Simulation summary

triclinic NaMoO2 (#2), neutral molybdenum on the sodium site (site 2 of 2), pure-element reservoirs, 32-atom supercell; DFT (r2SCAN); formation energy 6.88 eV
KYO2 (P63/mmc), (11-20) surface, 5.1 Å film; DFT (LDA); electron affinity 1.62 eV
monoclinic Cr7NiMo8B8 (#8); DFT (PBEsol); volume 10.5 Å³ per atom
monoclinic NiBi2F8 (#12), free-standing 2D crystal, 1-layer-thick film; BEEF-vdW (remark: not the ground state); largest spin moment on one atom 1.697 μB